Calculated properties

SiWO5 (Pm), +0.5% biaxial strain in the (001) plane / DFT-PBEsol / strain energy 0.014 meV/atom / half-trace of the in-plane stress tensor (compression negative) 0.400 GPa
monoclinic RuRh (C2/m), (100) in-plane biaxial strain of -1.6% / PET-MAD-S 1.6 (machine-learned potential) / strain energy 13.78 meV/atom / half-trace of the in-plane stress tensor (compression negative) -10.41 GPa
trigonal ordered Mo0.5W0.5N (P-3m1), uniaxially strained by -3.6% along [0001], zero transverse strain / PET-OMAD-S (machine-learned potential) / strain energy 28.82 meV/atom / σ_uniaxial (tensile > 0) -27.47 GPa
zinkosite (ZnSO4), under uniaxial strain of +1.6% in the [010] direction / PET-OMAD-S+D3(BJ) (machine-learned potential) / strain energy 0.815 meV/atom / σ_uniaxial (tensile > 0) 1.419 GPa
GaB12C2 (R-3m), +2.4% uniaxial strain along [0001], other dimensions held / MACE-MPA-0 (machine-learned potential) / strain energy 5.840 meV/atom / σ_uniaxial (tensile > 0) 9.762 GPa
rhombohedral ZnSnO3 (R32), (0001) in-plane biaxial strain of -1.2% / rigid-ion Morse (force field) / strain energy 3.230 meV/atom / half-trace of the in-plane stress tensor (compression negative) -3.942 GPa
monoclinic ordered Sn0.25Ge0.5Si0.25 (Cm), under uniaxial strain of -3% in the [100] direction / DFT-PBE / strain energy 7.750 meV/atom / σ_uniaxial (tensile > 0) -3.221 GPa
tetragonal Ba2TiNbO6 (P4/mmm), uniaxially strained by +2% along [100], zero transverse strain / SevenNet-0 (machine-learned potential) / strain energy 4.360 meV/atom / σ_uniaxial (tensile > 0) 4.891 GPa
wurtzite BeSe, (0001) in-plane biaxial strain of +3% / DFT-PBE / strain energy 21.37 meV/atom / half-trace of the in-plane stress tensor (compression negative) 3.923 GPa
orthorhombic ordered Mg0.4Zn0.6O (Imm2), (001) in-plane biaxial strain of -0.75% / PET-OMAD-S (machine-learned potential) / strain energy 0.451 meV/atom / half-trace of the in-plane stress tensor (compression negative) -0.815 GPa
trigonal CoCu (P3m1), (0001) in-plane biaxial strain of +1.5% / MEAM (force field) / strain energy 4.644 meV/atom / half-trace of the in-plane stress tensor (compression negative) 4.152 GPa
orthorhombic ordered Cs0.5Rb0.5Fe2As2 (Cmmm), (100) in-plane biaxial strain of -3.6% / PET-OMat-S (machine-learned potential) / strain energy 15.16 meV/atom / half-trace of the in-plane stress tensor (compression negative) -3.380 GPa